gaseous FeI, name: iron monoiodide; binary-encounter-Bethe (BEB) theory on G0W0 levels//ωB97X-D3(BJ) (remark: not checked against measurements; a ground state's spin is unsure); maximum total EI cross section: 9.87 Å²; electron impact energy at maximum σ_ion: 55 eV
sapphire (alumina), V_O-V_O, spin-polarized, total moment 0 μB at charge state +2 and 1 μB at charge state +1; HSE06; ΔQ (+2/+1): 1.45 amu^½ Å; maximum ionic displacement between the +2 and +1 charge states: 0.13 Å
ordered Ga0.875Al0.125As (F-43m), Pt_Ga, alloy with ordered site occupancy, 4a crystallographic site with 4 adjacent arsenic atoms, 2.46 Å away on average; r²SCAN (remark: the spin is unsure); no. of unpaired e⁻ (charge 0): 1; no. of unpaired e⁻ (charge -1): 2; no. of unpaired e⁻ (charge -2): 1; on-site magnetic moment of Pt in the 0 charge state, integrated over the PAW sphere: 0.28 Bohr magnetons; on-site magnetic moment of Pt in the -1 charge state, integrated over the PAW sphere: 0.60 Bohr magnetons; on-site magnetic moment of Pt in the -2 charge state, integrated over the PAW sphere: 0.33 Bohr magnetons
elementary step CH3OH* → CH2OH* + H* on CO-covered Mo(321) with 9.0 preadsorbed CO per nm², lateral cell area: 1.11 nm²; harmonic transition-state theory on RPBE//rev-vdW-DF2 (remark: the layer has a lower arrangement that the search missed; the search may have missed a lower arrangement of the layer; any barrier to entering the layer is left out); log10 γ (reaction probability per gas-phase collision with the surface, no blocking by the layer, 300 °C): -17.9
c-indium oxide, Se_O, spin-polarized, total moment 0 μB at charge state +4 and 1 μB at charge state +3; r²SCAN (remark: it has rearranged away from the named sites; one charge is never the lowest (negative U); the host also self-traps holes; such barriers missed their lab check, and real ones can be far lower); hole capture barrier Eb (classical, CCD, initial charge state q = +3): 0.08 eV
beta-gallium oxide (C2/m), Fe_Ga-Li_i, most stable configuration of each charge state; DD-r²SCAN (remark: the supercell may bias an open shell's anisotropy; not checked against measurements); biaxial strain coefficient of the formation energy, (001) plane, tensile strain positive, charge state q = 0: -231 meV/%; dE_f/dε (uniaxial stress ∥ [100], tensile ε > 0, q = 0): -111 meV/%
amorphous In-Ga-Zn oxide (In:Ga:Zn = 1:2:1), O atom (bonded to 2 Ga and 1 Zn; 3.22 Å from the defect) at an O vacancy holding one H (charge -1; as H on metal; the missing O was bonded to 1 In and 2 Ga; nearest metals Ga at 1.9 Å, Ga at 1.9 Å, Zn at 3.0 Å, Ga at 3.1 Å and Ga at 3.2 Å); r²SCAN (remark: such values missed their lab check; a learned potential made the glass; it may ionize in a larger cell; metals trap two of the electrons, and in HSE06 such forms are almost never as stable as charge +1; includes a lasting rearrangement of the glass); C_Q(¹⁷O): -5.01 MHz; quadrupolar asymmetry parameter ηQ: 0.84
a 3-atom Ni cluster on bare rutile TiO2(110), lowest flat-lying form; r²SCAN+rVV10 (remark: depends on the slab's thickness); shortest intracluster Ni–Ni distance: 2.29 Å; shortest distance to a surface O atom: 1.95 Å; net Bader charge of the cluster: 1.14 e; net Hirshfeld spin moment of the cluster: 3.1 Bohr magnetons; adhesion energy of the cluster to the support, without cluster relaxation energy (positive = attractive): 5.08 eV
solid Mn(C14H23)2 (C14H23 has SMILES CC(C)c1cc(C(C)C)c(C(C)C)[cH-]1), molecular crystal, space group P-1, 1 formula unit per primitive cell; r²SCAN+rVV10//rev-vdW-DF2 (remark: the same calculation in rev-vdW-DF2 missed its lab check on differences between like compounds); Δ_subH at 298 K: 151.2 kJ/mol
hydroxylated bixbyite Y2O3(111) (3.1 bridging OH/nm²) after adsorption of 2.1 HCl/nm², A = 1.94 nm² per surface cell; r²SCAN+rVV10 (remark: a rebuilt layer, which a real surface needn't reach); valence band edge of the top half of the slab, referenced to the vacuum level: -5.46 eV; lowest unoccupied state in the upper half of the slab, referenced to the vacuum level: -1.26 eV
titanium monosilicide (Pnma), Be_Ti, rich limits from the elemental reference phases or the onset of spontaneous vacancy formation, neglecting secondary compound phases; RPBE on r²SCAN geometries (remark: not checked against measurements); Be impurity formation energy in the Ti-rich limit, referenced to bulk Be: 3.15 eV; Be impurity formation energy in the Si-rich limit, referenced to bulk Be: 1.67 eV
HfO2(-111) (monoclinic, chlorinated surface, 9.2 Cl/nm²), ligand transfer Cl* + Zn(C2H5)2 → C2H5* + ZnCl(C2H5), which hands C2H5 to a top Hf atom (originally bonded to 4 O and 3 Cl), A = 1.31 nm² per surface cell; rev-vdW-DF2//r²SCAN+rVV10 (remark: not checked against measurements; includes the strain of a crowded layer); ΔE_rxn (separated reactants → separated products, lowest-energy surface configuration found): 0.39 eV
RhAl (Pm-3m), I trapped at a vacancy of Rh, I next to 8 Al and 6 Rh, including the vacancy's formation, I taken from HI with release of H2, removed Rh referred to the pure element; PBEsol on rescaled r²SCAN geometries (remark: not checked against measurements); solution energy without ZPE correction: 7.08 eV; E_sol incl. r2SCAN ZPE: 7.10 eV
tetragonal P4mm BaTiO3 (001) grown on a SrO-terminated SrRuO3(001) bottom electrode and capped with an Al(001) top electrode, in short circuit, 17 cation planes thick, ending in TiO2, cubic perovskite SrRuO3 and fcc Al strained to fit the film, abrupt single-domain model; r²SCAN+rVV10 (remark: not checked against measurements); lower principal strain of the bottom electrode to fit the film (positive if tensile): 1.2 %; higher principal strain of the bottom electrode to fit the film (positive if tensile): 1.2 %; lower principal strain of the top electrode to fit the film (positive if tensile): -0.5 %; higher principal strain of the top electrode to fit the film (positive if tensile): -0.5 %
amorphous phase of In-Ga-Zn-O with 2:1:3 cation stoichiometry, In atom (with a share of the trapped electrons; neighbours O at 2.10, 2.10 and 2.38 Å; nearest metal Zn at 2.64 Å; 1.61 Å from the defect) at an O vacancy (charge 0; the missing O was bonded to 2 In and 2 Zn; nearest metals In at 1.6 Å, Zn at 1.8 Å, In at 2.3 Å, Zn at 2.5 Å and Zn at 3.4 Å); HSE06 on r²SCAN geometries (remark: such values missed their lab check, which had only other elements; a learned potential made the glass; the sign means little, as η is near 1); ¹¹⁵In quadrupolar coupling constant C_Q: -385 MHz; quadrupolar asymmetry parameter ηQ: 0.98
a Si dangling bond (backed by two Si and one O) with Al in place of the Si near the interface of SiO2 on Si0.75Ge0.25(001) strained to Si, 0.8 Å into the Si0.75Ge0.25 from interface 2; r²SCAN (remark: one site in one model; not checked against measurements); passivation reaction energy (negative if exothermic) exchanging atoms with fcc Al and Si (Fermi level at mid-gap of Si0.75Ge0.25): -1.16 eV